Simulation summary

Compound, Symmetry, Functional, Orientation-averaged CLTE at room temperature calculated with r²SCAN+U [ppm/K], Mean linear thermal expansion coefficient from 300 to 1000 K calculated with r2SCAN+U [ppm/K], r2SCAN+U Grüneisen parameter γ at room temperature, αK_T at room temperature from r²SCAN+U [MPa/K]
Ti2VO4, C2/m, "r²SCAN+U, quasi-harmonic to first order", 5.9, 7.3, 0.86, 2.42